{"compound": "gas-phase ion-pair formation e⁻ + ScEtCl2 → ScEtCl⁺ (rearranged) + Cl⁻ + e⁻", "method": "B2GP-PLYP-D3(BJ)//ωB97X-D3(BJ)", "remark": "not checked against measurements", "thermochemical threshold energy at 0 K [eV]": 8.08}
{"compound": "gas-phase dissociative ionization e⁻ + ZnMe(OSiMe3) → Zn(OSiMe3) + CH3⁺ + 2 e⁻", "method": "PBE0-D3(BJ)//ωB97X-D3(BJ)", "remark": "not checked against measurements", "thermochemical threshold energy at 0 K [eV]": 13.17}
{"compound": "e + PH₂Cl → H + PHCl+ + 2e (dissociative ionization, gas phase)", "method": "PBE0-D3(BJ)//ωB97X-D3(BJ)", "remark": "not checked against measurements", "thermochemical threshold energy at 0 K [eV]": 12.33}
{"compound": "the gas-phase dissociative ionization e⁻ + NHCl → NH⁺ + Cl + 2 e⁻", "method": "PBE0-D3(BJ)//ωB97X-D3(BJ)", "remark": "not checked against measurements; a ground state's spin is unsure", "thermochemical threshold energy at 0 K [eV]": 16.45}
{"compound": "the gas-phase dissociative electron attachment e⁻ + Ta(NEt)F3 → Ta(NEt)F2⁻ + F", "method": "PBE0-D3(BJ)//ωB97X-D3(BJ)", "remark": "not checked against measurements", "thermochemical threshold energy at 0 K [eV]": 5.10}
{"compound": "gas-phase dissociative electron attachment e⁻ + GaMe2(NCO) → GaMe2⁻ + NCO", "method": "r2SCAN-D4//ωB97X-D3(BJ)", "remark": "not checked against measurements", "thermochemical threshold energy at 0 K [eV]": 3.66}
{"compound": "e + HNSi → H + SiN+ + 2e (dissociative ionization, gas phase)", "system": "parent molecule: iminosilylene", "method": "PBE0-D3(BJ)//ωB97X-D3(BJ)", "remark": "not checked against measurements", "thermochemical threshold energy at 0 K [eV]": 15.25}
{"compound": "the gas-phase dissociative ionization e⁻ + SnH(CF3) → SnH + CF3⁺ + 2 e⁻", "method": "PBE0-D3(BJ)//ωB97X-D3(BJ)", "remark": "not checked against measurements", "thermochemical threshold energy at 0 K [eV]": 11.30}
{"compound": "gas-phase dissociative electron attachment e⁻ + SiH2(OEt) → SiH(OEt)⁻ + H", "method": "CCSD(T)//ωB97X-D3(BJ)", "remark": "not checked against measurements", "thermochemical threshold energy at 0 K [eV]": 1.94}
{"compound": "gas-phase dissociative ionization e⁻ + Rh(EtCp)(C2H4)2 → Rh(EtCp)(C2H4)⁺ + C2H4 + 2 e⁻", "method": "PBE0-D3(BJ)//ωB97X-D3(BJ)", "remark": "not checked against measurements", "thermochemical threshold energy at 0 K [eV]": 8.11}
{"compound": "gas-phase negative ion formation via e⁻ + FeOBr → FeO + Br⁻", "method": "r2SCAN-D4//ωB97X-D3(BJ)", "remark": "not checked against measurements; the double hybrid and the other functionals disagree", "thermochemical threshold energy at 0 K [eV]": 0.15}
{"compound": "the gas-phase dissociative ionization e⁻ + GaH2(OtBu) → GaH(OtBu) + H⁺ + 2 e⁻", "method": "r2SCAN-D4//ωB97X-D3(BJ)", "remark": "not checked against measurements", "thermochemical threshold energy at 0 K [eV]": 16.80}